Computed values

At the r²SCAN+D3(BJ) level, CTe2 (Pbcn, No. 60) (ε_biax = -2.4% in the (001) plane) shows a V/N of 34 Å³/atom.